| crystal | case | theory | remark | result |
|---|---|---|---|---|
| beryllium and germanium co-doped AlN, hexagonal BN-like polymorph with planarity enforced, 4.17% and 4.17% of cation sites respectively | unstressed, disorder represented by a single Al44Be2Ge2N48 quasirandom cell | r2SCAN+rVV10 | - | effective coordination number of Al 4.6; average length of bonds to Al 1.940 angstrom; effective coordination number of Be 3.7; average length of bonds to Be 1.848 angstrom; effective coordination number of Ge 4.5; average length of bonds to Ge 1.909 angstrom |
| polar orthorhombic (Pca21) ZrO2 with Al on 12.5% of the cation sites and compensating vacancies on 3.12% of the O sites | (111) thin film under 0% biaxial strain, one quasirandom Zr28Al4O62 supercell | r2SCAN+rVV10 | the polar phase is strongly distorted | effective coordination number of Al 5.1; average length of bonds to Al 1.892 angstrom; effective coordination number of Zr 6.3; average length of bonds to Zr 2.128 angstrom; effective coordination number of O 3.1; average length of bonds to O 2.089 angstrom |